DFT results

Compound  Functional  Remark  Thermochemical threshold at 0 K [eV]
gas-phase electron-impact dissociative ionization e + SiHClBrI → SiClBrI⁺ + H + 2e  ωB97M-V//ωB97X-D3(BJ)  not checked against measurements  11.20
gas-phase electron-impact dissociative ionization POCl3 + e⁻ → O⁺ + PCl3 + 2e⁻  PBE0-D3(BJ)//ωB97X-D3(BJ)  not checked against measurements  18.98
gas-phase dissociative ionization e⁻ + LaCl3(OMe2) → LaCl3⁺ + Me2O + 2 e⁻  PBE0-D3(BJ)//ωB97X-D3(BJ)  not checked against measurements  11.10
gas-phase electron-impact dissociative ionization SiH2BrI + e⁻ → H⁺ + SiHBrI + 2e⁻  CCSD(T)//ωB97X-D3(BJ)  not checked against measurements  17.35